DFT results

surface reaction SiHCl3_ads → SiHCl2_ads + Cl_ads on Ti5Si3(0001), Si/Ti termination
functional: optB88-vdW//rev-vdW-DF2
remark: the same calculation in rev-vdW-DF2 missed its lab check; the program warned about an electronic state; the saddle has no imaginary mode on a rigid slab; the barrier may be too low, as DFT didn't follow the whole path; it probably has a faster way to split
energy barrier for the surface reaction from the adsorbed initial state: 0.02 eV

Ti(CH3)Cl3* → TiCl3* + CH3* on C-precovered, Al-terminated Al3Ti(110) (10.7 C/nm²), 1.4 nm² cell
functional: rev-vdW-DF2
remark: this method missed its lab check on clean surfaces' barriers; the layer has a lower arrangement that the search missed; the surface itself rearranges; counts from the reactant's rearranged layer; the top may be too high, as its layer is in a higher form than the reactant's; may include a further rebuilding of the surface; any barrier to entering the layer is left out
ETS − E(gas-phase reactant): -3.35 eV

CaO in the rock-salt structure with Ba occupying 8 of the 16 Ca sites in the cell, one quasi-random cell, stress-free, space group P1
functional: r²SCAN+rVV10
remark: not checked against measurements
average Ba bond length: 2.668 Å
minimum Ba bond distance d_min: 2.550 Å
ECN of Ba: 5.7
maximum Ba displacement from the ideal position: 0.26 Å
average Ca bond length: 2.429 Å
minimum Ca bond distance d_min: 2.293 Å

NiCl adsorbate on the NiAl(110) slab with mixed Al–Ni termination and a pre-existing adlayer of 5.3 C2H5 units per nm², 0.94 nm² cell
functional: RPBE//rev-vdW-DF2
remark: the same calculation in rev-vdW-DF2 missed its lab check on clean surfaces; an adsorbed state may be short-lived; the layer has a lower arrangement that the search missed
formation energy relative to Ni(s), HCl(g) and H2(g): -0.31 eV
ΔΔE_ads vs. clean surface (positive = weaker binding): -0.09 eV

O_i defect in amorphous In-Ga-Zn oxide, cation ratio In:Ga:Zn = 2:3:1, mean over sites
functional: HSE06 (relaxed in HSE06) + transition-state theory with r²SCAN prefactors
remark: a learned potential made the glass; not checked against measurements; it may sooner change its charge at some sites; a lower hop is often missed
log10 k_hop for the excess oxide ion by its lowest-barrier hop, k in s⁻¹, q = -2, 100 °C: 1.4
log10 k_hop for the excess oxide ion by its lowest-barrier hop, k in s⁻¹, q = -2, 250 °C: 4.6
log10 k_hop for the excess oxide ion by its lowest-barrier hop, k in s⁻¹, q = -2, 400 °C: 6.5

diamond cubic Si, S substitutional adjacent to an As substitutional, charge +1, C3v symmetry, atom: the defect's S, with 3 Si as neighbours
functional: RPBE at r²SCAN's lattice
largest wavenumber from the one-atom partial Hessian (rest of the 64-site supercell frozen, one k-point): 309 cm^-1

the gas-phase silylation VCl4 + SiH2Cl2 → V(SiHCl2)Cl3 + HCl
functional: ωB97X-D3(BJ)
length of the reacting V–Cl bond in the first reactant: 2.12 Å
Mayer bond order of the first reactant's reacting vanadium–chlorine bond: 1.20
Hirshfeld partial charge on the V atom of the first reactant: 0.34 e
d(H–Si) of the reacting bond in the second reactant: 1.47 Å
Mayer bond order of the reacting H-Si bond in the second reactant: 0.94

H-covered GaN(0001) surface with (2×2) periodicity and N adatoms, reaction SiH2Cl2(g) + H* → SiH2Cl* + HCl(g) (exchange with a surface group; the molecule's Cl atom bonds to the surface group's H atom, and the rest of the molecule stays on the surface) at a surface N adatom, 1.05 nm² cell
functional: ωB97M-V//r²SCAN+rVV10
remark: not checked against measurements; a higher saddle may lie on the way; the saddle covers only a later part of the step; the saddle may be that of another motion
activation energy from the start of the reaction path: 2.56 eV
energy of the transition state above the separated reactants: -0.68 eV
Ea,overall incl. desorption (largest energy increase from any state to a later one): 2.97 eV

hydroxylated HfO2(001) of the monoclinic phase, with 7.6 bridging OH groups per nm², reaction O-H* + O-SiH3* → (O)2SiH2* + H2 (later ligand exchange; following O-H* + SiH3(NiPr2) → O-SiH3* + HNiPr2; the grafted Si is bonded to one O of the surface), 1.06 nm² cell
functional: transition-state theory on HSE06-D3(BJ)//r²SCAN+rVV10
remark: r2SCAN+rVV10 missed its lab check on barriers; may be largely strain
base-10 logarithm of the rate constant in s⁻¹ for crossing the activation barrier at 100 °C: 1.5
base-10 logarithm of the rate constant in s⁻¹ for crossing the activation barrier at 200 °C: 3.6
base-10 logarithm of the rate constant in s⁻¹ for crossing the activation barrier at 300 °C: 5.0
base-10 logarithm of the rate constant in s⁻¹ for crossing the activation barrier at 400 °C: 6.0

monoclinic (P21/c) HfO2 with Tm on 6.25% of the cation sites and compensating vacancies on 1.56% of the O sites, stress-free, one quasi-random Hf30Tm2O63 cell
functional: GGA-PBEsol
mean static relative permittivity at constant strain: 18.0
lowest eigenvalue of the clamped static dielectric tensor: 15.0
intermediate principal component of the static permittivity tensor (clamped): 18.7
highest principal static k value at fixed strain: 20.3

hydroxylated (0001) surface of wurtzite ZnO with 5.6 bridging OH groups per nm², F atom (bonded to Cl; accepting an H bond from O) of intact adsorbed ClF3, coverage 0.92 per nm²
functional: r²SCAN ΔSCF on r²SCAN+rVV10 geometries
remark: not checked against measurements; the slab has an unscreened polarization field; partly dissociated, with a bond stretched by over 18%; at best metastable, as a reacted form is lower; a bond of the surface opens; less sure, as electrons probably drifted into a level that the hole pulls down
F 1s XPS chemical shift with respect to the F atom of gas-phase ClF3 that is bound to Cl and lies 1.61 Å from its non-hydrogen neighbour: -8.23 eV
final-state (screening) part of the F 1s shift (relative to F bonded to Cl in gaseous ClF3, 1.61 Å from its heavy neighbour): -2.32 eV

O*-assisted transformation of adsorbed Pt(acac) into Pt(CH3C(O)CHC(CH2)O)* on Pt(111), with OH* as co-product, acac: acetylacetonate
functional: rev-vdW-DF2
remark: this method missed its lab check; the barrier may be too low, as DFT didn't follow the whole path
energy barrier measured from the isolated adsorbed reactants: 1.06 eV

B1-phase AlN with Ga occupying 8.33% and Lu occupying 8.33% of cation sites, stress-free, one quasi-random Al40Ga4Lu4N48 cell
functional: r²SCAN+rVV10
volume per cation site: 17.59 Å^3

amorphous Ga-Zn oxide (Ga:Zn = 1:5), O atom (neighbours Zn at 1.87 Å (which has 3 O), Zn at 1.89 Å (4 O), Zn at 1.89 Å (4 O), Zn at 2.20 Å (5 O); 3.66 Å from the defect) at an O vacancy (charge +2; the missing O was bonded to 4 Zn; nearest metals Zn at 2.3 Å, Zn at 2.4 Å, Zn at 2.6 Å, Zn at 3.3 Å and Zn at 3.4 Å)
functional: LAK ΔSCF on r²SCAN geometries
remark: not checked against measurements; a learned potential made the glass; without the cell's charged background, about 0.2 eV higher per unit of positive charge
O 1s binding energy relative to the average for oxygen in the defect-free film: 0.57 eV

amorphous In2O3, O atom (bonded to 3 In; 3.32 Å from the defect) at interstitial H (charge -1; as H on metal; nearest metals In at 1.7 Å, In at 2.2 Å, In at 2.6 Å, In at 2.8 Å and In at 2.9 Å)
functional: r2SCAN meta-GGA
remark: such values missed their lab check; a learned potential made the glass; usually not the lowest form at this charge
¹⁷O quadrupole coupling constant (C_Q): 4.28 MHz
asymmetry parameter of the nuclear quadrupole interaction: 0.45

β-Ga2O3 (space group C2/m), Li on Ga's site next to Si on Ga's site, charge 0, at a 4-fold site of Ga, C1 symmetry, local vibrational mode: the 3rd highest of 3, mainly a stretch of O-Si
functional: r2SCAN meta-GGA
remark: its lab check passed, but had no case like this; may lie within the host's longitudinal optical band
harmonic vibrational frequency shift on substituting ³⁰Si for the defect's ²⁸Si: -6.6 cm^-1

tantalum nitride TaN (space group P-62m), vacancy-mediated Zr diffusion, on Ta's site, paired with a vacancy of Ta
functional: PBEsol on r²SCAN geometries
remark: not checked against measurements; activation energies built on it missed their lab check
migration barrier within the (001) plane: 3.68 eV
upper bound on the barrier to 3D long-range migration, Em: 4.17 eV
energy of the highest solute–vacancy exchange transition state above the lowest-energy solute–vacancy pair: 2.83 eV

orthorhombic Sb2S3, Ga replacing Sb, on the 4c site with 5 S neighbours at a mean 2.70 Å
functional: r²SCAN+rVV10 with HSE06 band edges
remark: a charge may not be stable; a lower state may be missing
transition level ε(0/2-) measured from the VBM: 1.53 eV
transition level ε(0/2-) measured down from the CBM: 0.30 eV

orthorhombic (Pca2_1) Hf0.5Zr0.5O2(111) ferroelectric capacitor with Ru(0001) electrodes at zero bias, 6 cation planes thick, ordered alloy, hcp Ru strained to fit the film, abrupt single-domain model, polarization counted from cubic fluorite, with Ge in place of all the outermost cations at its top interface, at the top electrode
functional: RPBE on r²SCAN+rVV10 geometries
remark: the same calculation in r2SCAN+rVV10 missed its lab check; includes any change in the interface's bonding
change in the interfacial barrier EC − EF on ferroelectric switching (P away from minus toward the electrode): 0.15 eV

rhombohedral Sb2Te3 (space group R-3m), Pt on Sb's site, with the pure elements as reservoirs
functional: HSE06 hybrid DFT
remark: an unsure finite-size correction; a lower state may be missing; a hybrid suits this metal reservoir poorly; not checked against measurements
defect formation energy with EF halfway between the VBM and CBM: -0.23 eV
most stable charge state with the Fermi level at midgap: -1 e
formation energy in the -1 charge state with the Fermi level at the valence band maximum: 0.01 eV

rearranged form of bare C54-TiSi2(001), after adsorbing 15.3 S per nm², reaction 1/2 S2(g) → S(surface), 1.57 nm² cell
functional: rev-vdW-DF2//r²SCAN+rVV10
remark: not checked against measurements; a rebuilt layer, which a real surface needn't reach
ΔEr averaged over coverage from 0 to this value: -2.03 eV
interval-averaged reaction energy (coverage from 11.5/nm² to the current coverage): -1.71 eV

Be-doped monoclinic ZrO2 (P21/c) with Be on 3.12% of cation sites and charge-compensating vacancies on 1.56% of O sites, clamped to the polar phase's (111) plane at 0% biaxial strain, in its own lowest orientation, one quasi-random Zr31BeO63 cell
functional: r²SCAN+rVV10
remark: not checked against measurements; the monoclinic phase is strongly distorted
energy relative to the polar orthorhombic Pca2_1 film: 31.1 meV per formula unit

amorphous SiO2 with 4.1 OH per nm², band of the torsion of OH bonded to Si (one mode per cell) at the reacting site before the step O-H* + SiMe3(NC4H8) → O-SiMe2(NC4H8)* + CH4, 1.5 nm² cell
functional: r²SCAN+rVV10
remark: not checked against measurements; one small patch, and a learned potential made the glass; less sure, as it couples to atoms that were held
infrared intensity I⊥ (per cell, field perpendicular to the surface plane): 13 km/mol

the gas-phase protolysis WH3Cl3 + H2 → WH4Cl2 + HCl
functional: PW6B95-D3(BJ)//ωB97X-D3(BJ)
remark: the same calculation in ωB97M-V missed its lab check on transition metals' reaction enthalpies
ΔrH(298 K): 100.8 kJ mol⁻¹

dissociation of adsorbed cyclopentadienylaluminium dichloride into adsorbed AlCpCl and an adsorbed Cl atom on the (110) surface of Al/Ru-terminated RuAl
functional: RPBE//rev-vdW-DF2
remark: the top lies below the separated reactants or products
ETS − E(gas-phase reactant): -1.29 eV

amorphous InGaZnO_x (In/Ga/Zn molar ratio 1/4/1), O atom (bonded to 2 Ga; to 3 Ga without the defect; 1.58 Å from the defect) at interstitial H (charge +1; as a hydroxyl; nearest metals Ga at 2.3 Å, Zn at 2.4 Å, Zn at 2.4 Å, Ga at 2.7 Å and Ga at 3.0 Å)
functional: LAK on r²SCAN geometries
remark: such values missed their lab check; a learned potential made the glass; the sign means little, as η is near 1
¹⁷O quadrupole coupling constant (C_Q): -3.76 MHz

alpha-Al2O3 (space group R-3c), Ta on Al's site, charge -1, spin 3/2, about C3 symmetry, nucleus: O with 4 Al at 1.85 to 2.00 Å, 3.23 Å from the atom with the most spin, mean of 3 alike
functional: HSE06 hybrid DFT
¹⁷O hyperfine coupling (Axx + Ayy + Azz)/3: -1.90 MHz
anisotropic ¹⁷O hyperfine coupling constant b (A∥ = a + 2b): -0.51 MHz
e²qQ/h for ¹⁷O: 2.29 MHz
nuclear quadrupole coupling asymmetry η: 0.47
spin density integrated over the atom's Voronoi cell: 0.016 electrons
PAW-sphere s spin population of the atom: 0.001 electrons

amorphous oxide of Ga and Zn in the atomic ratio 5:1, H atom (of a hydroxyl; nearest O at 0.970 and 2.23 Å; its O has Ga at 1.87 Å (which has 5 O), Ga at 2.03 Å (4 O)) at interstitial H (charge -1; as a hydroxyl; nearest metals Ga at 2.4 Å, Ga at 2.6 Å, Ga at 2.7 Å, Zn at 3.0 Å and Ga at 3.2 Å)
functional: r2SCAN meta-GGA
remark: such values missed their lab check, which had only other elements; a learned potential made the glass; metals trap two of the electrons
²H quadrupolar coupling constant (C_Q): 0.281 MHz
asymmetry parameter of the nuclear quadrupole interaction: 0.07

the reaction Ir(MeCp)(chd)* → Ir(chd)* + (MeCp)* on Ir(211) precovered with 5.5 H per nm², 1.82 nm² cell, chd: 1,3-cyclohexadiene
functional: rev-vdW-DF2
iridium-carbon distance in the activated complex (bond being broken): 2.56 Å
magnitude of the TS imaginary frequency with the slab atoms held fixed: 130 cm^-1
transition-state net Bader charge of the adsorbate: -0.22 e
zero-point vibrational energy correction to the forward reaction barrier: -0.08 eV

Al2SbAs (space group P-4m2), Ca replacing Al, an ordered alloy
functional: HSE06 hybrid DFT
remark: spin-orbit coupling matters here, and is left out; not converged with the cell's size; a lower state may be missing; not checked against measurements
transition level ε(0/1-) measured from the VBM: 0.38 eV
transition level ε(0/1-) measured down from the CBM: 0.96 eV

crystalline BAs (F-43m) containing 3.12 O_As impurities per hundred As sites (1.1×10²¹ cm⁻³), periodic array of neutral dopants, at the undoped r2SCAN lattice, site symmetry mm2
functional: r2SCAN meta-GGA
remark: not checked against measurements; another form is close in energy, and other methods may prefer it
mean O nearest-neighbour bond length: 2.123 Å
d_min(O–NN): 1.449 Å
longest O nearest-neighbor bond length: 2.796 Å
shift of O away from its nominal lattice site: 0.66 Å
M_tot per dopant: 1 μB
average first-shell distance around the replaced atom in the undoped lattice: 2.072 Å

aqueous reaction H2O + H16GeSi9 (SMILES [SiH2]1[SiH]2[SiH2][SiH]3[SiH2][SiH]1[SiH2][GeH]([SiH2]2)[SiH2]3) → H18GeOSi9 (SMILES O[SiH2][SiH]1[SiH2][SiH]2[SiH2][GeH2][SiH2][SiH]([SiH2]1)[SiH2]2), undissociated molecules at 1 mol/L in pure water, no explicit solvent
functional: ωB97M-V/SMD//B3LYP-D4
remark: checked against only a few measurements
ΔG of reaction (25 °C): -14.4 kJ mol⁻¹
electronic reaction energy ΔE: -37.8 kJ mol⁻¹